Relaxed structures from a DFT study of S on C's site next to a vacancy of C in C (Fd-3m)

They can include metastable forms, forms that only their symmetry keeps from distorting, and reference structures, such as a clean host or a free molecule. Many lattices were held, and may come from another functional. Learned potentials proposed many of the starting structures, and made any amorphous part.

A supercell with the defect (214 C and 1 S atoms), relaxed in r2SCAN:
215
Lattice="0 0 10.6793 0 -10.6793 0 10.6793 0 0" pbc="T T T"
C 3.988 -6.658 0.327
C 0.444 -10.243 0.447
C 4.004 -10.231 0.441
C 7.563 -10.233 0.442
C 2.22 -8.46 0.44
C 9.332 -8.467 0.443
C 5.769 -8.439 0.43
C 0.418 -6.718 0.44
C 7.562 -6.674 0.441
C 5.79 -4.89 0.44
C 4.048 -3.088 0.44
C 7.573 -3.114 0.447
C 5.797 -1.323 0.443
C 9.356 -1.346 0.45
C 9.35 -4.902 0.452
C 0.486 -3.156 0.467
C 2.232 -1.34 0.452
S 2.67 -5.34 0.89
C 10.222 -9.357 1.336
C 3.108 -9.339 1.328
C 6.664 -9.333 1.329
C 1.291 -7.592 1.339
C 8.446 -7.566 1.333
C 4.853 -7.523 1.313
C 6.669 -5.777 1.328
C 10.229 -5.789 1.34
C 4.922 -3.961 1.339
C 8.457 -4.005 1.338
C 3.12 -2.219 1.34
C 6.687 -2.212 1.336
C 10.25 -2.24 1.349
C 1.335 -0.448 1.338
C 4.896 -0.437 1.333
C 8.456 -0.447 1.337
C 1.352 -4.022 1.453
C 2.222 -10.232 2.224
C 5.778 -10.221 2.22
C 9.337 -10.238 2.226
C 0.422 -8.474 2.227
C 3.984 -8.426 2.203
C 7.552 -8.448 2.22
C 2.106 -6.656 2.206
C 5.756 -6.653 2.203
C 9.336 -6.677 2.227
C 7.562 -4.892 2.224
C 3.986 -4.775 2.206
C 5.804 -3.092 2.228
C 9.343 -3.115 2.234
C 0.446 -1.334 2.234
C 4.008 -1.326 2.227
C 7.568 -1.327 2.226
C 0.418 -4.89 2.268
C 2.22 -3.087 2.268
C 1.325 -9.346 3.114
C 4.883 -9.325 3.103
C 8.444 -9.342 3.113
C 6.655 -7.553 3.103
C 10.22 -7.569 3.12
C 3.093 -7.523 3.073
C 1.291 -5.789 3.142
C 4.853 -5.763 3.073
C 8.446 -5.783 3.116
C 3.119 -3.961 3.142
C 6.676 -3.995 3.114
C 10.215 -4.002 3.138
C 1.332 -2.206 3.138
C 4.9 -2.211 3.12
C 8.454 -2.22 3.119
C 3.113 -0.437 3.116
C 6.672 -0.435 3.113
C 10.23 -0.444 3.119
C 0.441 -10.235 4.009
C 4 -10.222 3.997
C 7.56 -10.229 4.003
C 9.334 -8.456 4.005
C 2.211 -8.439 3.989
C 5.774 -8.444 3.993
C 0.422 -6.677 4.023
C 3.983 -6.653 3.976
C 7.552 -6.67 3.997
C 2.22 -4.89 4.01
C 5.769 -4.88 3.989
C 9.332 -4.893 4.017
C 0.44 -3.11 4.019
C 4.008 -3.092 4.023
C 7.565 -3.111 4.009
C 2.224 -1.323 4.017
C 5.786 -1.324 4.005
C 9.343 -1.334 4.01
C 3.11 -9.333 4.883
C 6.668 -9.338 4.888
C 10.229 -9.346 4.896
C 1.325 -7.564 4.896
C 4.883 -7.552 4.875
C 8.444 -7.563 4.892
C 3.107 -5.777 4.889
C 6.663 -5.78 4.883
C 10.222 -5.786 4.907
C 1.332 -4.002 4.903
C 4.894 -3.995 4.896
C 8.451 -4.003 4.902
C 3.116 -2.212 4.907
C 6.676 -2.219 4.896
C 10.233 -2.224 4.905
C 1.333 -0.442 4.902
C 4.893 -0.435 4.892
C 8.452 -0.443 4.896
C 2.222 -10.233 5.782
C 5.783 -10.229 5.779
C 9.343 -10.237 5.786
C 0.441 -8.459 5.785
C 7.56 -8.453 5.779
C 4 -8.448 5.771
C 2.222 -6.674 5.781
C 5.778 -6.67 5.771
C 9.337 -6.676 5.787
C 0.444 -4.897 5.792
C 4.004 -4.892 5.781
C 7.563 -4.892 5.782
C 2.227 -3.114 5.793
C 5.789 -3.111 5.785
C 9.347 -3.116 5.794
C 0.447 -1.338 5.794
C 4.006 -1.327 5.787
C 7.567 -1.334 5.786
C 1.333 -9.352 6.671
C 4.893 -9.341 6.664
C 8.452 -9.346 6.672
C 3.113 -7.566 6.666
C 6.672 -7.563 6.664
C 10.23 -7.569 6.674
C 1.335 -5.788 6.677
C 4.896 -5.783 6.666
C 8.456 -5.787 6.676
C 3.118 -4.005 6.678
C 6.682 -4.003 6.671
C 10.241 -4.009 6.687
C 1.339 -2.232 6.687
C 4.899 -2.22 6.674
C 8.459 -2.226 6.679
C 3.118 -0.447 6.676
C 6.676 -0.443 6.672
C 10.236 -0.45 6.679
C 0.446 -10.245 7.567
C 4.006 -10.238 7.556
C 7.567 -10.236 7.563
C 2.224 -8.467 7.552
C 5.786 -8.456 7.553
C 9.343 -8.46 7.563
C 0.446 -6.684 7.563
C 4.007 -6.677 7.556
C 7.568 -6.676 7.556
C 2.232 -4.902 7.57
C 5.797 -4.893 7.552
C 9.356 -4.9 7.575
C 0.457 -3.127 7.584
C 4.015 -3.116 7.563
C 7.575 -3.116 7.567
C 2.23 -1.346 7.575
C 5.79 -1.334 7.563
C 9.351 -1.341 7.571
C 3.116 -9.357 8.442
C 6.676 -9.346 8.449
C 1.332 -7.587 8.435
C 4.9 -7.569 8.44
C 8.454 -7.569 8.45
C 3.12 -5.79 8.449
C 6.687 -5.786 8.442
C 4.918 -4.002 8.435
C 4.899 -0.444 8.45
C 10.233 -9.355 8.453
C 10.25 -5.799 8.47
C 1.356 -4.026 8.483
C 8.467 -4.009 8.461
C 3.129 -2.241 8.47
C 6.685 -2.224 8.453
C 10.245 -2.236 8.465
C 1.34 -0.458 8.461
C 8.459 -0.45 8.456
C 2.227 -10.243 9.343
C 5.789 -10.235 9.34
C 9.347 -10.244 9.346
C 0.44 -8.469 9.339
C 4.008 -8.474 9.321
C 7.565 -8.459 9.34
C 2.221 -6.718 9.317
C 5.804 -6.678 9.321
C 9.343 -6.684 9.345
C 4.048 -4.891 9.317
C 7.573 -4.897 9.343
C 5.799 -3.11 9.339
C 4.015 -1.334 9.345
C 7.575 -1.338 9.346
C 0.487 -4.917 9.386
C 2.247 -3.156 9.386
C 9.364 -3.127 9.356
C 0.457 -1.354 9.356
C 1.332 -9.353 10.232
C 8.451 -9.352 10.233
C 4.894 -9.346 10.224
C 3.119 -7.592 10.191
C 6.676 -7.564 10.224
C 10.215 -7.587 10.231
C 4.922 -5.789 10.191
C 8.457 -5.788 10.235
C 6.683 -4.002 10.232
C 4.918 -2.206 10.231
C 8.467 -2.232 10.239
C 10.241 -0.458 10.239
C 3.118 -0.448 10.235
C 6.682 -0.442 10.233
C 1.353 -5.904 10.253
C 3.234 -4.023 10.253
C 10.263 -4.026 10.256
C 1.356 -2.253 10.256
